Relaxed structures from a DFT study of Ag at the coincidence interface of Rh(111) with Ta-terminated WC-type TaN(0001)

They can include metastable forms and reference structures, such as a clean host or a free molecule. Learned potentials proposed many of the starting structures, and made any amorphous part.

A slab (AgN39Rh95Ta52, net moment 3.3 μB), relaxed in r2SCAN with the first 42 atoms held:
187
Lattice="10.7495 0 0 -5.3747 9.3093 0 0 0 34.85" pbc="T T F"
N 0.803 2.876 13.643
N 3.677 3.555 13.647
N -1.272 5.027 13.647
N 1.627 5.719 13.626
N 4.501 6.427 13.643
N -0.423 7.855 13.643
N 2.477 8.576 13.647
N 10.725 0.002 13.669
N 2.876 0.699 13.669
N 5.783 1.403 13.678
N 8.663 2.167 13.678
N 6.561 4.279 13.678
N -3.345 7.148 13.669
Ta 4.581 0.181 15.133
Ta 7.5 0.917 15.143
Ta -0.427 1.738 15.133
Ta 2.408 2.373 15.134
Ta 5.281 3.034 15.143
Ta 8.224 3.897 15.143
Ta 0.376 4.587 15.11
Ta 3.234 5.202 15.11
Ta 6.103 5.931 15.133
Ta -1.661 6.716 15.134
Ta 1.272 7.369 15.11
Ta 4.135 8.069 15.134
Ta -3.747 8.822 15.115
Rh 1.627 5.719 17.247
Rh 1.612 1.021 17.314
Rh 0.365 3.272 17.317
Rh 3.107 3.513 17.302
Rh -1.023 5.542 17.302
Rh 4.377 5.85 17.317
Rh 0.139 8.036 17.317
Rh -2.434 8.082 17.314
Rh 2.798 8.104 17.302
Rh 5.704 8.055 17.314
Rh 9.627 0.943 17.37
Rh 4.24 1.18 17.37
Rh 7.139 5.726 17.37
Rh 6.875 1.106 17.512
Rh 8.373 3.261 17.512
Rh 5.757 3.482 17.512
Ta 4.521 0.229 6.504
Ta 7.415 0.946 6.505
Ta -0.44 1.661 6.504
Ta 2.454 2.377 6.503
Ta 5.349 3.093 6.505
Ta 8.241 3.809 6.505
Ta 0.386 4.525 6.5
Ta 3.282 5.241 6.5
Ta 6.175 5.957 6.504
Ta -1.681 6.674 6.503
Ta 1.214 7.391 6.5
Ta 4.108 8.107 6.503
Ta -3.748 8.822 6.505
N 2.868 0.705 7.97
N 5.762 1.422 7.971
N 8.656 2.139 7.971
N 0.8 2.854 7.968
N 3.695 3.569 7.968
N 6.588 4.287 7.971
N -1.269 5.003 7.968
N 1.627 5.719 7.964
N 4.522 6.436 7.968
N -3.335 7.152 7.97
N -0.441 7.868 7.968
N 2.455 8.585 7.968
N 5.349 9.301 7.97
Ta 4.522 0.228 9.37
Ta 7.417 0.946 9.371
Ta -0.44 1.663 9.37
Ta 2.455 2.376 9.367
Ta 5.348 3.092 9.371
Ta 8.241 3.81 9.371
Ta 0.386 4.526 9.363
Ta 3.281 5.241 9.363
Ta 6.174 5.958 9.37
Ta -1.682 6.674 9.367
Ta 1.215 7.391 9.363
Ta 4.109 8.107 9.367
Ta -3.748 8.822 9.37
N 2.87 0.704 10.811
N 5.765 1.421 10.812
N 8.655 2.143 10.812
N 0.8 2.855 10.804
N 3.696 3.566 10.805
N 6.585 4.285 10.812
N -1.272 5.005 10.805
N 1.627 5.719 10.796
N 4.521 6.435 10.804
N -3.337 7.151 10.811
N -0.44 7.867 10.804
N 2.458 8.588 10.805
N 5.349 9.303 10.81
Ta -0.439 1.67 12.25
Ta 2.456 2.373 12.246
Ta 0.384 4.53 12.235
Ta 3.279 5.237 12.235
Ta -1.685 6.675 12.246
Ta 1.219 7.391 12.235
Ta 4.111 8.11 12.246
Ta 4.528 0.224 12.25
Ta 7.423 0.948 12.256
Ta 5.347 3.086 12.256
Ta 8.236 3.815 12.256
Ta 6.167 5.955 12.25
Ta -3.748 8.822 12.251
Rh 0.277 0.276 19.593
Rh 2.967 0.301 19.589
Rh 5.604 0.262 19.639
Rh 8.291 0.275 19.632
Rh -1.009 2.58 19.638
Rh 1.669 2.637 19.598
Rh 4.331 2.668 19.638
Rh -2.362 4.9 19.633
Rh 0.315 4.92 19.602
Rh 2.975 4.982 19.601
Rh 5.666 5.006 19.645
Rh -1.061 7.225 19.602
Rh -3.73 7.27 19.589
Rh 1.593 7.256 19.602
Rh 4.277 7.296 19.598
Rh 7.007 2.612 19.706
Rh 0.303 1.826 21.801
Rh 2.983 1.845 21.801
Rh 5.648 1.842 21.826
Rh 8.346 1.831 21.828
Rh -1.039 4.149 21.814
Rh 1.643 4.166 21.8
Rh 4.325 4.192 21.808
Rh 7.01 4.176 21.826
Rh -2.4 6.487 21.805
Rh 0.275 6.483 21.801
Rh 2.965 6.509 21.8
Rh 5.663 6.514 21.8
Rh -3.746 8.821 21.791
Rh -1.079 8.811 21.804
Rh 1.601 8.815 21.814
Rh 4.309 8.825 21.802
Rh 1.662 1.078 23.98
Rh 4.318 1.056 24.012
Rh 6.999 1.06 24.013
Rh 9.676 1.078 23.98
Rh 0.295 3.38 24.017
Rh 2.979 3.397 24.005
Rh 5.66 3.395 24.013
Rh 8.352 3.396 24.014
Rh -1.054 5.718 24.009
Rh 1.629 5.72 24.001
Rh 4.313 5.721 24.008
Rh 7.005 5.722 24.012
Rh -2.412 8.049 24.021
Rh 0.283 8.037 24.01
Rh 5.662 8.021 23.98
Rh 2.982 8.052 24.014
Ag 0.287 0.289 26.185
Rh 3.01 0.287 26.21
Rh 5.66 0.285 26.195
Rh 8.31 0.289 26.203
Rh -1.076 2.648 26.203
Rh 1.652 2.647 26.206
Rh 4.321 2.616 26.187
Rh 7 2.619 26.187
Rh -2.4 4.946 26.195
Rh 0.287 4.946 26.197
Rh 2.971 4.945 26.194
Rh 5.659 4.938 26.188
Rh -3.729 7.238 26.21
Rh 4.297 7.24 26.205
Rh -1.058 7.266 26.2
Rh 1.625 7.268 26.197
Rh 2.975 1.835 28.348
Rh 5.666 1.842 28.349
Rh 8.358 1.837 28.345
Rh 4.324 4.165 28.348
Rh 7.003 4.164 28.349
Rh 5.662 6.5 28.347
Rh 0.291 1.873 28.384
Rh -1.057 4.168 28.358
Rh 1.638 4.17 28.357
Rh -2.399 6.491 28.363
Rh 0.289 6.493 28.355
Rh 2.975 6.492 28.357
Rh -3.715 8.806 28.389
Rh -1.05 8.82 28.363
Rh 1.629 8.823 28.358
Rh 4.293 8.807 28.387

A slab (AgN39Rh95Ta52, net moment 3.3 μB), relaxed in r2SCAN with the first 42 atoms held:
187
Lattice="10.7495 0 0 -5.3747 9.3093 0 0 0 34.85" pbc="T T F"
N 0.803 2.876 13.643
N 3.677 3.555 13.647
N -1.272 5.027 13.647
N 1.627 5.719 13.626
N 4.501 6.427 13.643
N -0.423 7.855 13.643
N 2.477 8.576 13.647
N 10.725 0.002 13.669
N 2.876 0.699 13.669
N 5.783 1.403 13.678
N 8.663 2.167 13.678
N 6.561 4.279 13.678
N -3.345 7.148 13.669
Ta 4.581 0.181 15.133
Ta 7.5 0.917 15.143
Ta -0.427 1.738 15.133
Ta 2.408 2.373 15.134
Ta 5.281 3.034 15.143
Ta 8.224 3.897 15.143
Ta 0.376 4.587 15.11
Ta 3.234 5.202 15.11
Ta 6.103 5.931 15.133
Ta -1.661 6.716 15.134
Ta 1.272 7.369 15.11
Ta 4.135 8.069 15.134
Ta -3.747 8.822 15.115
Rh 1.627 5.719 17.247
Rh 1.612 1.021 17.314
Rh 0.365 3.272 17.317
Rh 3.107 3.513 17.302
Rh -1.023 5.542 17.302
Rh 4.377 5.85 17.317
Rh 0.139 8.036 17.317
Rh -2.434 8.082 17.314
Rh 2.798 8.104 17.302
Rh 5.704 8.055 17.314
Rh 9.627 0.943 17.37
Rh 4.24 1.18 17.37
Rh 7.139 5.726 17.37
Rh 6.875 1.106 17.512
Rh 8.373 3.261 17.512
Rh 5.757 3.482 17.512
Ta 4.521 0.229 6.504
Ta 7.415 0.946 6.505
Ta -0.44 1.661 6.504
Ta 2.454 2.376 6.503
Ta 5.349 3.093 6.505
Ta 8.241 3.809 6.505
Ta 0.386 4.525 6.5
Ta 3.281 5.241 6.5
Ta 6.175 5.957 6.504
Ta -1.681 6.674 6.503
Ta 1.213 7.391 6.5
Ta 4.108 8.107 6.503
Ta -3.748 8.822 6.504
N 2.868 0.705 7.97
N 5.762 1.422 7.971
N 8.656 2.139 7.971
N 0.8 2.854 7.968
N 3.695 3.569 7.968
N 6.588 4.287 7.971
N -1.269 5.003 7.968
N 1.627 5.719 7.964
N 4.522 6.436 7.968
N -3.335 7.152 7.97
N -0.441 7.868 7.968
N 2.455 8.585 7.968
N 5.349 9.301 7.97
Ta 4.522 0.228 9.37
Ta 7.417 0.946 9.371
Ta -0.44 1.663 9.37
Ta 2.455 2.376 9.367
Ta 5.348 3.092 9.371
Ta 8.241 3.81 9.371
Ta 0.386 4.526 9.363
Ta 3.281 5.241 9.363
Ta 6.174 5.957 9.37
Ta -1.682 6.674 9.367
Ta 1.215 7.391 9.363
Ta 4.109 8.107 9.367
Ta -3.748 8.822 9.37
N 2.87 0.704 10.81
N 5.765 1.421 10.812
N 8.655 2.143 10.812
N 0.8 2.855 10.804
N 3.696 3.566 10.805
N 6.585 4.285 10.812
N -1.272 5.005 10.805
N 1.627 5.719 10.796
N 4.521 6.435 10.804
N -3.337 7.151 10.811
N -0.44 7.867 10.804
N 2.458 8.588 10.805
N 5.349 9.303 10.81
Ta -0.439 1.67 12.25
Ta 2.456 2.373 12.246
Ta 0.384 4.53 12.235
Ta 3.279 5.237 12.235
Ta -1.685 6.675 12.246
Ta 1.219 7.391 12.235
Ta 4.111 8.11 12.246
Ta 4.528 0.224 12.25
Ta 7.423 0.948 12.256
Ta 5.347 3.086 12.256
Ta 8.236 3.815 12.256
Ta 6.167 5.955 12.25
Ta -3.748 8.822 12.251
Rh 0.277 0.277 19.591
Rh 2.965 0.301 19.59
Rh 5.603 0.266 19.641
Rh 8.291 0.278 19.634
Rh -1.011 2.58 19.641
Rh 1.669 2.636 19.598
Rh 4.335 2.671 19.633
Rh -2.365 4.9 19.634
Rh 0.315 4.92 19.6
Rh 2.976 4.982 19.6
Rh 5.668 5.005 19.641
Rh -1.062 7.225 19.599
Rh -3.732 7.271 19.591
Rh 1.593 7.257 19.6
Rh 4.278 7.297 19.598
Rh 7.004 2.616 19.713
Rh 0.306 1.826 21.8
Rh 2.978 1.843 21.8
Rh 5.644 1.84 21.837
Rh 8.354 1.827 21.837
Rh -1.04 4.148 21.81
Rh 1.644 4.165 21.796
Rh 4.324 4.193 21.809
Rh 7.011 4.181 21.837
Rh -2.403 6.49 21.801
Rh 0.274 6.484 21.797
Rh 2.967 6.51 21.796
Rh 5.662 6.52 21.799
Rh -3.746 8.823 21.797
Rh -1.082 8.812 21.8
Rh 1.602 8.817 21.81
Rh 4.312 8.825 21.8
Rh 1.633 1.061 24.017
Rh 4.312 1.058 24.006
Rh 7.003 1.057 24.013
Rh 9.701 1.063 24.005
Rh 0.296 3.39 24.005
Rh 2.975 3.392 24.002
Rh 5.656 3.398 24.014
Rh 8.356 3.394 24.014
Rh -1.057 5.719 24.003
Rh 1.631 5.72 23.993
Rh 4.315 5.729 24.004
Rh 7.002 5.727 24.005
Rh -2.406 8.046 24.017
Rh 0.281 8.04 24.005
Rh 2.974 8.047 24.002
Rh 5.664 8.052 24.016
Rh 0.302 0.281 26.218
Rh 2.958 0.28 26.219
Rh 5.652 0.29 26.177
Rh 8.355 0.292 26.176
Rh -1.055 2.61 26.177
Rh 1.632 2.607 26.192
Rh 4.315 2.609 26.176
Rh 7.003 2.617 26.18
Rh 0.286 4.944 26.178
Rh 2.973 4.945 26.177
Rh 5.664 4.949 26.177
Rh -2.409 4.95 26.176
Rh -3.747 7.289 26.218
Rh -1.068 7.274 26.192
Rh 1.628 7.271 26.178
Rh 4.323 7.279 26.192
Rh 5.662 1.837 28.334
Rh 8.356 1.841 28.332
Rh 0.271 1.894 28.34
Rh 3 1.892 28.341
Rh -1.057 4.166 28.334
Rh 1.636 4.173 28.336
Rh 4.324 4.167 28.334
Rh 7.006 4.172 28.333
Rh -2.367 6.451 28.34
Rh 0.293 6.49 28.337
Rh 2.973 6.496 28.336
Rh 5.629 6.453 28.34
Rh -0.998 8.812 28.34
Rh 1.633 8.825 28.334
Rh 4.267 8.819 28.34
Ag -3.74 8.824 28.756
